First-principles data

compound & theory & remark & energy at the penetration transition state, referenced to the free atom [eV] & saddle-point energy for permeation through the sheet, relative to an adatom on the pristine sheet [eV] \\
\hline
one molybdenum atom on an unsupported 1H-phase WSe$_{2}$ monolayer with one selenium vacancy on the upper side & HSE06+rVV10 on r2SCAN+rVV10 geometries & the same calculation in r2SCAN+rVV10 missed its lab check; the top is a crossing of two electronic states & 0.07 & 0.82 \\